Compound & Symmetry & Method & Electrons per atom (filled shells, Ag 4d) & Band centre from the valence band top (filled shells, Ag 4d) [eV] & Electrons per atom (filled shells, Cu 3d) & Band centre from the valence band top (filled shells, Cu 3d) [eV] & Electrons per atom (filled shells, Zr 4d) & Electrons per atom (filled shells, Se 4p) \\
\hline
AgCuZrSe3 & Cmcm & r2SCAN & 9.9 & -3.87 & 9.7 & -2.69 & 2.8 & 4.7 \\